compound, case, functional, remark, stable charge with the Fermi level at the VBM of Si0.5Ge0.5 [e], stable charge with the Fermi level at the CBM of Si0.5Ge0.5 [e]
H_i near the pseudomorphic Si₀.₅Ge₀.₅/Si(001) interface, "1.4 Å into Si, measured from interface 1, 2 Si bonds (q = +1), 1 Si bonds (q = -1)", HSE06, one site in one model; shallow levels aren't counted, 1, -1